Computed values

Within LDA (VWN), Nb4Zn3 (P6/mmm) (remark: doubtful) is found to have an electronic DOS in a window of about ±0.2 eV centered on the Fermi energy of 0.653 states/eV per atom.
Within LDA, rhombohedral WTaS₂Se₂ (R3m) is found to have an electronic DOS in a window of about ±0.2 eV centered on the Fermi energy of 0.444 states/eV per atom.
orthorhombic Al₂Rh₃Ir₃ (Pmmm) was studied in r²SCAN, where its electronic DOS in a window of about ±0.2 eV centered on the Fermi energy equals 0.890 states/eV per atom.
Within r²SCAN, tetragonal AgAu₈ (I4/mmm) ([110] axis strained uniaxially by +0.5%) (remark: doubtful) is found to have an electronic DOS in a window of about ±0.2 eV centered on the Fermi energy of 0.238 states/eV per atom.
orthorhombic Al₃Ni₂CoZr₂Hf (Amm2) ((001) in-plane biaxial strain of -2%) was studied in HSE06, where its electronic DOS in a window of about ±0.2 eV centered on the Fermi energy equals 0.429 states/eV per atom, its strain-induced change in total energy equals 7.777 meV atom⁻¹ and its average in-plane stress (σ_xx + σ_yy)/2 (tensile > 0) equals -4.880 GPa.
Rb4PtAs2 (R-3m) (at 6 GPa) was studied in HSE06, where its electronic DOS in a window of about ±0.2 eV centered on the Fermi energy equals 0.311 states/eV per atom.
Ta3VIr2 (Fmm2) (on the lattice of Ta3VCo2) was studied in LDA, where its electronic DOS in a window of about ±0.2 eV centered on the Fermi energy equals 0.742 states/eV per atom.
Within MN15-L, Ag8Li (P-3m1) is found to have an electronic DOS in a window of about ±0.2 eV centered on the Fermi energy of 0.267 states/eV per atom.
orthorhombic Ta₂TiGe₆ (C222) ([001] axis strained uniaxially by +2.4%) was studied in revTPSS, where its electronic DOS in a window of about ±0.2 eV centered on the Fermi energy equals 0.275 states/eV per atom.
Within r2SCAN+SOC, cubic AlHg₇ (Fm3̄m) is found to have an electronic DOS in a window of about ±0.2 eV centered on the Fermi energy of 0.312 states/eV per atom.
rhombohedral NbTa₂B₆ (R3̄m) was studied in r²SCAN, where its electronic DOS in a window of about ±0.2 eV centered on the Fermi energy equals 0.317 states/eV per atom.
Hf3CrN4 (R-3m) was studied in PBEsol+SOC, where its electronic DOS in a window of about ±0.2 eV centered on the Fermi energy equals 0.268 states/eV per atom, its largest local spin magnetic moment μ_spin equals 1.919 μB and its maximum absolute m_orb over all atomic sites equals 0.015 μB.
tetragonal CuNpNO (P4/nmm) was studied in r²SCAN, where its electronic DOS in a window of about ±0.2 eV centered on the Fermi energy equals 0.121 states/eV per atom, its spin polarisation near the Fermi level equals 99.83 % and its largest local spin magnetic moment μ_spin equals 3.090 μB.
Within MS0, orthorhombic Al₄Cu₂Ag (Cmmm) is found to have an electronic DOS in a window of about ±0.2 eV centered on the Fermi energy of 0.254 states/eV per atom.
tetragonal Pt₄Se (P4̄2₁c) was studied in PBEsol (remark: doubtful: the average over energy may be far from the value at the Fermi level itself, and can even change the other way), where its electronic DOS in a window of about ±0.2 eV centered on the Fermi energy equals 0.493 states/eV per atom.
cubic FeRe₇ (Fm3̄m) (keeping the Mn₇Fe lattice) was studied in PBEsol, where its electronic DOS in a window of about ±0.2 eV centered on the Fermi energy equals 0.597 states/eV per atom, its shear modulus (VRH average) equals 451.9 GPa, its E_VRH equals 1211 GPa, its second-order elastic constant C11 equals 1631 GPa, its second-order elastic constant C12 equals 1070 GPa and its second-order elastic constant C44 equals 622.0 GPa.
Within PBEsol, tetragonal Sn₂Cr₅V (P4̄m2) (keeping the VMo₅Sn₂ lattice) (remark: doubtful) is found to have an electronic DOS in a window of about ±0.2 eV centered on the Fermi energy of 1.099 states/eV per atom, a spin polarisation near the Fermi level of 27.63 % and a largest local spin magnetic moment μ_spin of 2.043 μB.
tetragonal CuUP₂ (I4/mmm) was studied in AM05, where its electronic DOS in a window of about ±0.2 eV centered on the Fermi energy equals 1.342 states/eV per atom, its spin polarisation near the Fermi level equals 59.94 % and its largest local spin magnetic moment μ_spin equals 1.432 μB.
Within WC, MnP-type NiSi (Pnma) (+1.8% shear strain between [001] and [100]) is found to have an electronic DOS in a window of about ±0.2 eV centered on the Fermi energy of 0.278 states/eV per atom.
tetragonal Cu₃SbSe₄ (I4̄2m) (+2% strain along [001], no Poisson relaxation) was studied in PBEsol, where its electronic DOS in a window of about ±0.2 eV centered on the Fermi energy equals 0.352 states/eV per atom, its strain-induced change in total energy equals 1.665 meV atom⁻¹ and its uniaxial stress (+ tensile, − compressive) equals 1.695 GPa.
orthorhombic PdNiLa₄N₄ (Cmmm) ((001) in-plane biaxial strain of +3.6%) was studied in HSE06 (remark: doubtful: the average over energy may be far from the value at the Fermi level itself, and can even change the other way), where its electronic DOS in a window of about ±0.2 eV centered on the Fermi energy equals 0.044 states/eV per atom.
Within PBEsol, trigonal Pt₂RuTiSi₅ (P3m1) ([0001] axis strained uniaxially by -0.75%) is found to have an electronic DOS in a window of about ±0.2 eV centered on the Fermi energy of 0.363 states/eV per atom, a strain-induced change in total energy of 0.529 meV atom⁻¹ and a uniaxial stress (+ tensile, − compressive) of -1.202 GPa.
tetragonal Fe₄WTa₅ (P4/mmm) (at a pressure of 3 GPa) was studied in r2SCAN+rVV10, where its electronic DOS in a window of about ±0.2 eV centered on the Fermi energy equals 0.671 states/eV per atom, its spin polarisation near the Fermi level equals 30.84 % and its largest local spin magnetic moment μ_spin equals 1.614 μB.
Within r²SCAN, trigonal ordered Sr₀.₅Ca₀.₅AuIn (P3̄m1) is found to have an electronic DOS in a window of about ±0.2 eV centered on the Fermi energy of 0.526 states/eV per atom.
epsilon-Cu3Sn (Pmmn) (+2.4% uniaxial strain along [010], other dimensions held) was studied in r²SCAN, where its electronic DOS in a window of about ±0.2 eV centered on the Fermi energy equals 0.256 states/eV per atom, its strain-induced change in total energy equals 3.492 meV atom⁻¹ and its uniaxial stress (+ tensile, − compressive) equals 3.641 GPa.
Within LDA, cubic IrBa₂O₆ (Fm3̄m) is found to have an electronic DOS in a window of about ±0.2 eV centered on the Fermi energy of 0.599 states/eV per atom.
When SnFe3 (D0_19, P63/mmc) is measured, the ordered moment is 2.27 μB (for Fe, 77 K). Within AM05, hexagonal SnFe₃ (P6₃/mmc) (↑↑ spin arrangement) is found to have an electronic DOS in a window of about ±0.2 eV centered on the Fermi energy of 0.674 states/eV per atom, a spin polarisation near the Fermi level of -11.20 % and a largest local spin magnetic moment μ_spin of 2.207 μB.
Within PBEsol, TiCo5Al4 (P4/mmm) (+2% uniaxial strain along [110]) is found to have an electronic DOS in a window of about ±0.2 eV centered on the Fermi energy of 0.517 states/eV per atom, a spin polarisation near the Fermi level of 8.83 %, a largest local spin magnetic moment μ_spin of 0.275 μB, a strain-induced change in total energy of 3.928 meV atom⁻¹ and a uniaxial stress (+ tensile, − compressive) of 5.876 GPa.
Within r2SCAN+SOC, hexagonal CuPt₅ (P6̄2m) (strained +5.4% in shear between [0001] and [11̄00]) is found to have an electronic DOS in a window of about ±0.2 eV centered on the Fermi energy of 1.463 states/eV per atom.
Within HSE03, monoclinic CoSi₂ (C2/m) (keeping the CoGe₂ lattice) is found to have an electronic DOS in a window of about ±0.2 eV centered on the Fermi energy of 0.347 states/eV per atom.
Within LDA+SOC, rhombohedral Ni₂SSe₂ (R3̄m) (at a pressure of 6 GPa) is found to have an electronic DOS in a window of about ±0.2 eV centered on the Fermi energy of 0.584 states/eV per atom.
Within PBEsol, monoclinic HgZr₄ (C2/m) is found to have an electronic DOS in a window of about ±0.2 eV centered on the Fermi energy of 1.050 states/eV per atom.